Simulation summary

Ta-Ti-Nb compound Ta2TiNb12 (No. 87), under uniaxial strain of -2.25% in the [001] direction by PET-MAD-S 1.6 (machine-learned potential) => total energy per atom referenced to zero strain 2.005 meV atom⁻¹, σ (uniaxial, tension positive) -1.622 GPa
Ta2GaC MAX phase (P63/mmc), +0.75% uniaxial strain along [1-100] by MACE-MPA-0 (machine-learned potential) => total energy per atom referenced to zero strain 0.669 meV atom⁻¹, σ (uniaxial, tension positive) 1.971 GPa
zirconium cobalt nitride (Zr8Co2N) (No. 12), under uniaxial strain of +2.4% in the [010] direction by SevenNet-0 (machine-learned potential) => total energy per atom referenced to zero strain 2.500 meV atom⁻¹, σ (uniaxial, tension positive) 1.743 GPa
nickel vanadium oxide (NiVO4) (No. 74), +2.4% (001) biaxial strain, out-of-plane dimension fixed by CHGNet 0.3.0 (machine-learned potential) => total energy per atom referenced to zero strain 8.474 meV atom⁻¹, mean in-plane stress σ∥ (positive = tensile) 5.535 GPa
Sn2Ge3Se2Te3 (No. 44), uniaxially strained by +3% along [001], zero transverse strain by DFT-PBEsol => total energy per atom referenced to zero strain 3.953 meV atom⁻¹, σ (uniaxial, tension positive) 1.520 GPa
NbAs (niobium monoarsenide) (No. 109), under +2.25% shear between [100] and [001] by DFT (LDA) => total energy per atom referenced to zero strain 2.025 meV atom⁻¹, τ 1.946 GPa
Ag2Te2S (C2/m), -1.5% uniaxial strain along [010] by PET-OMat-S (machine-learned potential) => total energy per atom referenced to zero strain 0.559 meV atom⁻¹, σ (uniaxial, tension positive) -0.444 GPa
Ni-Ag-Pd-In compound NiAgPd2In2 (No. 156), +2% (11-20) biaxial strain, out-of-plane dimension fixed by PET-MAD-S 1.6 (machine-learned potential) => total energy per atom referenced to zero strain 10.40 meV atom⁻¹, mean in-plane stress σ∥ (positive = tensile) 4.855 GPa
scandium sulfide (Sc4S3) (No. 65), -4.5% (001) biaxial strain, out-of-plane dimension fixed by PET-OMat-S (machine-learned potential) => total energy per atom referenced to zero strain 54.40 meV atom⁻¹, mean in-plane stress σ∥ (positive = tensile) -11.33 GPa
lanthanum antimonide (La2Sb) (No. 139), ε_biax = +2.4% in the (001) plane by PET-OMat-S (machine-learned potential) => total energy per atom referenced to zero strain 8.610 meV atom⁻¹, mean in-plane stress σ∥ (positive = tensile) 1.669 GPa
AlB2-type TiB2 (P6/mmm), +1.12% shear strain between [1-100] and [11-20] by SevenNet-0 (machine-learned potential) => total energy per atom referenced to zero strain 0.432 meV atom⁻¹, τ 1.442 GPa
ordered In0.8Ga0.2N (No. 82), ε_biax = -1.2% in the (001) plane by PET-OMat-S+D3(BJ) (machine-learned potential) => total energy per atom referenced to zero strain 2.109 meV atom⁻¹, mean in-plane stress σ∥ (positive = tensile) -1.964 GPa
Mn-Fe-Co-Ga compound MnFeCo4Ga2 (No. 160), ε_biax = +2.4% in the (11-20) plane by MACE-MPA-0 (machine-learned potential) => total energy per atom referenced to zero strain 14.29 meV atom⁻¹, mean in-plane stress σ∥ (positive = tensile) 7.578 GPa
Mg3ZnO4 (Pmmm), -1% biaxial strain in the (100) plane by rigid-ion Morse (force field) => total energy per atom referenced to zero strain 2.096 meV atom⁻¹, mean in-plane stress σ∥ (positive = tensile) -3.615 GPa
Fe-Co-Ni compound Fe3Co2Ni7 (No. 5), ε_biax = -1% in the (001) plane by PET-OMat-S (machine-learned potential) => total energy per atom referenced to zero strain 2.865 meV atom⁻¹, mean in-plane stress σ∥ (positive = tensile) -4.275 GPa
InGaAl2P2SbAs (Cm), -2% biaxial strain in the (010) plane by PET-OMat-S+D3(BJ) (machine-learned potential) => total energy per atom referenced to zero strain 6.745 meV atom⁻¹, mean in-plane stress σ∥ (positive = tensile) -2.216 GPa